- YCd2SbO6 [R3], neutral Sb vacancy, 40-atom cell: r²SCAN cell spin magnetic moment 5 Bohr magnetons, largest local magnetic moment (spin contribution) 0.770 Bohr magnetons
- TaCoTe2 [P21/c, no. 14], Se_Te (5-fold site), 1 of 16 replaced: r²SCAN+D3(BJ) average DOS within approximately ±0.4 eV of the Fermi level 0.632 states/eV per atom